Q: What does rev-vdW-DF2 give for NbSeS (R3m)?
A: The net spin moment is 0.00 Bohr magnetons per atom.